## ilmenite cadmium titanate (space group R$\bar{3}$, rhombohedral)
DFT-r2SCAN results
elastic constant (C15): 13.3 GPa